Computed values

- NaBe4NbO7 (P63mc): G0W0@r²SCAN (with r²SCAN's spin-orbit coupling added) calculated min. direct gap (G0W0, incl. SOC) 5.72 eV, calculated difference between the direct and fundamental band gaps (G0W0+SOC) 0.00 eV
- tetragonal HfScN2 (P4/mmm): DFT (PBEsol) modulus of rigidity 190 GPa, Young's modulus E 456 GPa
- trigonal Bi4AgS7(0001) slab (P-3m1): r²SCAN+rVV10 surface energy γ 0.1 J/m²
- monoclinic Pd3AgS4 (P2/m): DFT (r2SCAN) formation energy per atom -0.4 eV/atom